First-principles data

1. alpha-quartz SiO₂, platinum substituting for silicon, most stable configuration of each charge state: DD-r2SCAN (remark: a doubtful state; not checked against measurements) trap level E_t − E_v (-1/0) 4.75 eV